Simulation summary

formula & space group & theory & remark & density of states within about 0.2 eV of the Fermi level [states/eV per atom] & mean Fermi velocity [10⁵ m/s] \\
\hline
Li₂Au & Immm & optB88-vdW & doubtful: it relaxed to a cell whose proportions differ from the given one's by over 8% & 0.341 & 7.864 \\